Computed values

With HSE06 + one-dimensional multiphonon theory, we obtain for Mg on Zn's site next to a vacancy of O in wurtzite ZnO (P63mc) (net spin 1 μB at charge +1 and 0 μB at charge 0) (remark: one charge is never the lowest (negative U); the pair isn't bound at some charges; near or past the s-wave limit, so it only shows fast capture; such values missed their lab check badly, and real capture can be far faster) an electron-capture cross section of the +1 charge state at 300 K, direct multiphonon process of 4.2e-12 cm², an electron-capture cross section of the +1 charge state at 150 K, direct multiphonon process of 1e-11 cm², an electron-capture cross section of the +1 charge state at 450 K, direct multiphonon process of 2.4e-12 cm², a direct multiphonon rate coefficient for electron capture at T = 300 K into the defect with initial charge q = +1 of 0.00010 cm³/s and an activation energy of the electron capture cross-section near 300 K, charge state +1 of -0.04 eV. With r²SCAN+rVV10 on rev-vdW-DF2 geometries, we obtain for an ordered monolayer of the amine C6H7N (R-NH2 → RNH2*, R = phenyl) on pristine (111) facet of Rh (remark: this kind of calculation missed its lab check; at one density or more, not every molecule is bonded to the surface) a surface density that minimises the energy per adsorbed molecule (3.22, 4.02 and 4.6 compared) of 3.22 molecules/nm². Calculations on an O atom (bonded to 2 Ga at 1.79 to 1.83 Å) in amorphous In-Ga oxide (In:Ga = 1:2) (defect-free, quenched sample 6) with HSE06 on r²SCAN geometries (remark: such values missed their lab check; a learned potential made the glass) yield a ¹⁷O quadrupole coupling constant (C_Q) of 5.71 MHz. With r²SCAN-D4/SMD//B3LYP-D4, we obtain for Zr-N scission by OH⁻ at an oxidized Zr nitride surface (aqueous, cluster model ZrF3-NHZr(OH)3) (extra explicit H2O: 3, etchant: 1 mol/L, reaction type: hydrolysis) (remark: this method missed its lab check; the metal has fewer neighbors than in many solids, so may react far more easily than its film; the metal may hold too few waters; ωB97M-V's barriers on metals are below measured ones; forms with a further bridge, which can be much lower, were left out) a free energy of activation ΔG_act (25 °C, max. rise from reactants or any prior minimum) of 72.8 kJ/mol and a log10 of the per-bond transition state theory rate in s⁻¹ at 25 °C in 1 M etchant of 0.0. With DD-PBE0 on HSE06 geometries, we obtain for Tc at the Ga position in β-Ga2O3 (charge +3, spin 1/2, on the Ga site with 4 O at a mean 1.84 Å, about Cs symmetry, nucleus: Ga with 6 O at 1.91 to 2.20 Å, 3.49 Å from the atom with the most spin, mean of 2 alike) a C_Q(⁶⁹Ga) of 22.2 MHz and a Voronoi atomic spin population ρ of 0.000 electrons. Calculations on an O atom (bonded to 3 In and 2 Zn; 2.32 Å from the defect) at an O vacancy (charge 0; the missing O was bonded to 2 In, 1 Ga and 1 Zn; nearest metals In at 1.7 Å, Ga at 1.8 Å, Zn at 2.2 Å, In at 2.4 Å and In at 3.4 Å) in In-Ga-Zn oxide (amorphous, 3:2:1 metal atomic ratio) with r2SCAN (remark: not checked against measurements; a learned potential made the glass; with the core hole its sign may differ) yield an initial-state O 1s core-level binding energy shift relative to the O average in the defect-free film of -0.02 eV and a change in the atom's initial-state O 1s binding energy on introducing the defect of 0.41 eV. With harmonic transition-state theory on RPBE//rev-vdW-DF2, we obtain for the reaction Ru(Me-amd)2(CO)2* → Ru(Me-amd)(CO)2* + Me-amd* on Ru(10-15) precovered with 5.9 CH3 per nm² (1.69 nm² cell, Me-amd: N,N'-dimethylacetamidinate) (remark: the layer rearranges into a higher form than its reference, and a lower one may exist; the search may have missed a lower arrangement of the layer; may be too fast, as any rise to the separated fragments isn't counted; the reactant is unbound in this method, so this means little) a log10 of the forward rate constant in s⁻¹ at 200 °C of 13.0, a log10 of the forward rate constant in s⁻¹ at 300 °C of 13.1 and a log10 of the forward rate constant in s⁻¹ at 400 °C of 13.1. Calculations on a free-standing (101) film of 8 cation layers cut from tetragonal (P42/nmc) HfO2 (indexed on a 3.6 × 3.6 × 5.2 Å cell, with 4 H2O taken up on each face per 45 Å² cell) with r²SCAN+rVV10 (remark: not checked against measurements; it may have no barrier to the lower form; sensitive to the arrangement of H; only metastable; the k-mesh can miss a band edge) yield an electron affinity measured from the bulk E_C to the mean of the two surface vacuum levels of 0.51 eV. Calculations on vacancy-assisted Pt migration in HfC (Fm-3m, cubic) (replacing carbon, with a carbon-site vacancy as its partner) with PBEsol on r²SCAN geometries (remark: the same calculation in r2SCAN missed its lab check) yield a diffusion activation energy at constant vacancy concentration of 3.64 eV. Calculations on the reaction O-SiMe(NMe2)2* + H2O → O-SiMe(NMe2)(OH)* + HNMe2 (co-reactant's ligand exchange; following O-H* + SiMe(NMe2)3 → O-SiMe(NMe2)2* + HNMe2; the grafted Si is bonded to one O of the surface) on α-cristobalite SiO2(101) with 4.9 single silanols per nm² (1.63 nm² cell) with HSE06-D3(BJ)//r²SCAN+rVV10 with a ωB97M-V cluster correction (remark: not checked against measurements) yield a reactant E_ad (negative for exothermic adsorption) of -0.72 eV and an energy of the separated products relative to the separated reactants of -0.19 eV. With r2SCAN, we obtain for a Si3≡Si• dangling bond near the HfSiO4/Si(001) interface (0.6 Å into the Si from interface 1, the upper (001) face of Si against HfSiO4, total charge 0, reaction: Si-H + H2O → Si-OH + H2) (remark: one path at one site in one model; not checked against measurements) an activation energy of the forward reaction of 2.05 eV, a backward barrier of 1.43 eV and a ΔE = E_final − E_initial of 0.63 eV. With r²SCAN+rVV10, we obtain for the band of the O-H stretch of hydrogen-bonded OH bonded to Ga and Hf (one mode per cell) at the reacting site after the step O-HfCl3* + H2O → O-HfCl2(OH)* + HCl (earlier: HfCl4 binds at O-H and loses Cl as HCl) on InGaZnO4 (amorphous, surface OH: 6.9 nm⁻²) (computational cell 1.2 nm² in area) (remark: one small patch, and a learned potential made the glass; other bonds also changed, which the equation doesn't show; the product may have lower forms) a bond length averaged over the stretching bonds of 0.974 angstrom, a longitudinal Cartesian force constant between the bonded atoms of 43.6 eV/Å² and a hydrogen-bonding distance r(H···O) of 1.89 angstrom. With HSE06 on r²SCAN geometries, we obtain for boron on the aluminum sublattice at the Al-core 90° Shockley partial dislocation in AlAs (F-43m, cubic) (Burgers vector 1/6⟨112⟩, line along ⟨110⟩, glide plane (111), core structure: glide set, with the double-period reconstruction, one defect per 16.1 Å of line) (remark: not checked against measurements) a thermodynamically stable defect charge state at the core, midgap Fermi level of 0.00 e, a lowest-formation-energy charge state in the bulk crystal, E_F at midgap of 0.00 e and a +2/0 charge-state transition energy at the dislocation core, referenced to the bulk valence band edge of 1.00 eV. With transition-state theory with Eckart tunneling on PW6B95-D3(BJ)//ωB97X-D3(BJ), we obtain for the exchange reaction TaH2(CH3)Cl2(g) + SiH4(g) → TaH3Cl2(g) + SiH3CH3(g) (remark: not checked against measurements) a log₁₀[k_∞(100 °C)/(cm³ molec⁻¹ s⁻¹)] of -25.5, a log₁₀[k_∞(200 °C)/(cm³ molec⁻¹ s⁻¹)] of -23.1, a log₁₀[k_∞(300 °C)/(cm³ molec⁻¹ s⁻¹)] of -21.5 and a log₁₀[k_∞(400 °C)/(cm³ molec⁻¹ s⁻¹)] of -20.3. Calculations on the elementary step HfHNF* → HfNF* + H* at the Hf/N-terminated (100) surface of HfN with RPBE//rev-vdW-DF2 yield an E_a from the adsorbed reactant of 0.99 eV. Calculations on ZrO2:Zn (Pca2₁, 3.12% cation-site substitution, 1.56% of O sites vacant for charge balance) (uniform switching through the tetragonal structure, (001) film, ε_biax = +2%, one quasirandom Zr31ZnO63 cell) with r²SCAN+rVV10 (remark: not checked against measurements; the tetragonal structure is no minimum here, so the path may pass by others) yield an end-point energy difference of the switching path (final minus initial) at fixed dopant arrangement of 7.0 meV per formula unit and a c-axis spontaneous polarization, half the polarization change on switching of 41.2 μC/cm2. Calculations on monolayer WSe2 on a polar monolayer of α-In2Se3-type In2S3 (2×2 on √3×√3 cells, rotated by 30°, the polar layer strained to fit, the polar layer's dipole towards WSe2, which lies on its fourfold side) with r²SCAN+rVV10 (remark: not checked against measurements) yield an electrostatic potential offset of the upper vacuum from the lower vacuum of 1.672 V. Calculations on P42/nmc tetragonal HfO2 containing 9.38% gallium and 9.38% vanadium on the metal sites (zero stress, one Hf26Ga3V3O64 special quasirandom structure (SQS)) with PBEsol (remark: the same calculation in r2SCAN+rVV10 missed its lab check; the tetragonal cell is distorted, and is tetragonal only on average) yield an energy referenced to the polar Pca21 structure of -27.9 meV per formula unit. With optB88-vdW//rev-vdW-DF2, we obtain for I2 adsorbed on silicon-terminated RhSi(011) with the MnP structure (lattice axes b < a < c) and a precoverage of 17.7 F per nm² (slab area 1.58 × 10⁻¹⁴ cm² per cell) (remark: the same calculation in rev-vdW-DF2 missed its lab check on clean surfaces; the surface itself rearranges; an adsorbed state may be short-lived; only a state on top of the layer, and a chemisorbed one may have been missed; the layer has a lower arrangement that the search missed; may include a further rebuilding of the surface) a binding energy to the surface (negative if bound) of -0.51 eV. Calculations on a 5-atom Zn cluster on Cu(111) (lowest form found, unreacted with the surface) with r²SCAN+rVV10 (remark: this method missed its lab check; a larger cell may hold a lower, longer shape) yield an average adatom–adatom binding energy per atom of the cluster, isolated-adatom reference (positive = attractive) of 0.12 eV, a binding energy of one atom to the rest of the adsorbed cluster, relative to an isolated adatom (positive if bound) of 0.32 eV, an E_f/atom, referenced to the bulk metal of 0.05 eV, a mean adsorption energy per atom relative to free atoms (positive = exothermic) of 1.64 eV and an energy cost of dividing into two surface-bound clusters with 3 and 2 atoms of 0.33 eV. Calculations on a single Co adatom on bare InP(110) (including any reaction with the surface) with PBEsol (remark: the same calculation in r2SCAN+rVV10 missed its lab check; an atom lies within the surface; it reacts with the surface, and a lower structure may well be missing) yield a binding energy relative to the free atom (positive = bound) of 4.48 eV. With rev-vdW-DF2, we obtain for MoO2Cl2 on the Si-terminated (110) surface of Mo3Si precovered with 16.3 O/nm² (slab area 1.35 × 10⁻¹⁴ cm² per cell) (remark: the surface itself rearranges; the layer rearranges into a higher form than its reference, and a lower one may exist; an adsorbed state may be short-lived; it may split as it lands; the layer has a lower arrangement that the search missed; the search may have missed a lower arrangement of the layer; may include a further rebuilding of the surface) a smallest bond length between O of the adsorbate and Si of the surface of 1.63 angstrom, a Mo–Cl bond length in the adsorbate of 2.23 angstrom and a length of the longest Mo-O bond within the adsorbed species of 1.89 angstrom. Calculations on perovskite BaZrO3 with 2 interstitial H and 1 Ba vacancy in 8 formula units (lowest arrangement found, stress-free, space group Pmm2) with PBEsol (remark: not checked against measurements) yield a theoretical band gap of 3.27 eV. With RPBE//rev-vdW-DF2, we obtain for the reaction Si3H8* + Cl* → SiH3SiH2SiH2* + HCl* on Si-terminated IrSi(011) (axes b < a < c) precovered with 7.6 Cl per nm² (1.57 nm² cell) (remark: the layer rearranges into a higher form than its reference, and a lower one may exist; it binds differently on the clean surface; the clean surface's value is doubtful) a transition-state destabilisation relative to the clean surface, both energies referenced to the gas (positive = less stable) of 3.42 eV.